Formula; Symmetry; System; Method; Remark; Result
Cd5Hg3Te8; #42; Ga dopant on a Hg site (site 1 of 2), 1 of 6 replaced; hybrid DFT (HSE06); doubtful; "total magnetization of the cell 0.250 Bohr magnetons; maximum local spin moment 0.061 Bohr magnetons"
Zn3In2Se6; R3; -; DD-r2SCANH; -; calculated Eg 2.10 eV
Cd3Hg2Zn3S8; #156; neutral Cd interstitial, pure-element reservoirs, 48-atom supercell; MACE-MPA-0 (machine-learned potential); -; E_f 1.51 eV
Co7NiSiGe3; #6; -; TM; -; "DOS within ~0.4 eV of EF 0.818 states/eV per atom; DOS spin polarization near EF -20.04 %; maximum local spin moment 0.878 Bohr magnetons"
Mn4FePtNi4; P4/m; (110) surface, 4.7 Å film; DFT-PBEsol; -; "DOS within ~0.2 eV of EF 0.588 states/eV per atom; DOS spin polarization near EF -20.83 %; maximum local spin moment 3.873 Bohr magnetons"
BaWN3; #1; neutral Ba vacancy (site 1 of 2), periodic cell with 30 atoms; DSH; doubtful; calculated largest gap near EF 1.507 eV
IrRh2Al3; #123; (101) surface, d_slab = 11.3 Å; DFT-PBEsol; -; surface energy 2.66 J/m^2
Pb3SnS4; P-1; neutral Pb-on-Sn antisite, 32-atom cell; hybrid DFT (HSE06); -; "calculated largest gap near EF 0.568 eV; calculated E_LUMO − E_HOMO 0.568 eV"